Calculated properties

* Al<sub>4</sub>Ca<sub>2</sub>SrO<sub>9</sub> in R32: HSE06 theoretical VBM–CBM gap 4.82 eV
* CdTi<sub>4</sub>SiC<sub>2</sub> in P-6m2, on the lattice of Ti4InSiC2: PBEsol theoretical VBM–CBM gap 0.00 eV
* NbLu<sub>2</sub>LiO<sub>6</sub> in P2<sub>1</sub>/c, on the lattice of LiLa2NbO6: DSH theoretical VBM–CBM gap 6.50 eV
* Ag<sub>2</sub>CaBaAs<sub>2</sub> in P-3m1, -0.75% uniaxial strain along [11-20]: HSE06 theoretical VBM–CBM gap 0.52 eV
* Nb<sub>2</sub>Mg<sub>2</sub>O<sub>7</sub> in C2/m: HSE06 theoretical VBM–CBM gap 5.12 eV
* xenon (Xe) in Im-3m, at 1 GPa: GW (G₀W₀@HSE06) theoretical VBM–CBM gap 9.52 eV [measured: Xe (solid, Fm-3m) at ambient pressure: band gap 9.32 eV (4.2 K, exciton absorption series limit)]
* Sn<sub>3</sub>Pd<sub>2</sub>Co<sub>6</sub>Sb in Pmm2: r2SCAN theoretical VBM–CBM gap 0.00 eV
* Fe<sub>7</sub>Si in I4/mmm: HSE03 theoretical VBM–CBM gap 0.00 eV
* Fe<sub>2</sub>Co in Cmcm: PBEsol+SOC (remark: doubtful) theoretical VBM–CBM gap 0.00 eV
* BiNb<sub>2</sub>S<sub>6</sub> in C2/m, -1% biaxial strain in the (001) plane: HSE06 theoretical VBM–CBM gap 0.00 eV
* WAs in P4/nmm: rVV10 theoretical VBM–CBM gap 0.00 eV
* GaInZnSe<sub>3</sub>Te in P1, +1.2% uniaxial strain along [100]: PBEsol theoretical VBM–CBM gap 1.01 eV
* ordered Hf<sub>0.5</sub>Zr<sub>0.5</sub>V<sub>2</sub> in Cm, on the lattice of ZrTaV4: PBEsol theoretical VBM–CBM gap 0.00 eV
* Al<sub>5</sub>Ga<sub>3</sub>PAs<sub>7</sub> in Pm, +1.6% uniaxial strain along [001]: GLLB-SC theoretical VBM–CBM gap 1.81 eV
* Nb<sub>6</sub>Ti<sub>7</sub>Li<sub>2</sub>O<sub>30</sub> in P3, -3% uniaxial strain along [1-100]: DD-PBE0 theoretical VBM–CBM gap 4.16 eV
* C<sub>5</sub>H<sub>4</sub>N<sub>2</sub>O<sub>3</sub>Se<sub>2</sub> in P-1: optB86b-vdW theoretical VBM–CBM gap 2.17 eV
* CuSrF<sub>4</sub> in I4/mcm: HSE06 theoretical VBM–CBM gap 5.25 eV
* Ti2Re2S7Te in Pm, on the lattice of W2Re2S7Te: HSE06+D3(BJ) theoretical VBM–CBM gap 0.00 eV
* AlTi<sub>5</sub>ZrP<sub>2</sub> in Amm2, on the lattice of ZrTi5AlAs2: HSE06 theoretical VBM–CBM gap 0.00 eV
* AuNb in P4/mmm, +2% biaxial strain in the (001) plane: HSE06 theoretical VBM–CBM gap 0.00 eV
* AlFeLa<sub>2</sub>O<sub>6</sub> in P4/mmm: HISS theoretical VBM–CBM gap 3.41 eV
* Ga<sub>4</sub>Al<sub>3</sub>N<sub>4</sub>As<sub>3</sub> in Imm2, on the lattice of Al3Ga4N4P3: r2SCAN theoretical VBM–CBM gap 0.00 eV
* θ-CuAl<sub>2</sub>, -2.25% uniaxial strain along [100], other dimensions held: r2SCAN theoretical VBM–CBM gap 0.00 eV [measured: unstrained CuAl2 (CuAl2 type, I4/mcm): band gap 0 eV (a metal, no gap)]
* ZnAl4As4S in R3m: r2SCAN0 theoretical VBM–CBM gap 3.07 eV
* MoW<sub>5</sub>N<sub>6</sub> in P3m1, -2% biaxial strain in the (0001) plane: PBEsol theoretical VBM–CBM gap 0.00 eV
* Ni<sub>2</sub>MoMnTi<sub>4</sub> in P4/mmm: HSE06 theoretical VBM–CBM gap 0.00 eV
* Pt<sub>5</sub>W in P4/mmm, at 4 GPa: rSCAN theoretical VBM–CBM gap 0.00 eV
* LiTaO3 in Pnma: HSE06 theoretical VBM–CBM gap 4.16 eV [measured: LiTaO3 (R3c): band gap 4.7 eV]
* CO2 in C2221: DD-RSH-CAM theoretical VBM–CBM gap 11.92 eV
* RbAlSe2O8 in P-3m1: B1WC theoretical VBM–CBM gap 4.80 eV
* Cu<sub>2</sub>SrO<sub>2</sub> in I4<sub>1</sub>/amd, +1% biaxial strain in the (100) plane: PBEsol+U+D3(BJ) theoretical VBM–CBM gap 1.96 eV [measured: unstrained Cu2SrO2 (I41/amd): band gap 3.3 eV (298 K)]
* AlZn<sub>3</sub>ScO<sub>6</sub> in R3m, at 4.5 GPa: GW (G₀W₀@r2SCAN) theoretical VBM–CBM gap 4.26 eV